DFT results

r2SCAN run on LiCa5Zn5Sn (Imm2, no. 44) (remark: doubtful: the cell and its end members may not have kept one structure) finished: formation energy referenced to the Immm phases of Ca6Zn5Sn and Li6Zn5Sn = 25.77 meV per atom